| Formula | System | Functional | Remark | ¹¹⁵In quadrupole coupling C_Q (eQV_zz/h) [MHz] | EFG tensor asymmetry |
|---|---|---|---|---|---|
| amorphous InGaZnO4 of low density (5.24 g/cm³) | In atom (bonded to 5 O; 3.60 Å from the defect) at an O vacancy holding two H (charge +2; as one H on metal and a hydroxyl; the missing O was bonded to 2 Ga and 1 Zn; nearest metals Ga at 1.9 Å, Ga at 1.9 Å, Zn at 2.6 Å, In at 3.6 Å and Ga at 3.8 Å) | r2SCAN | such values missed their lab check, which had only other elements; a learned potential made the glass | 195 | 0.78 |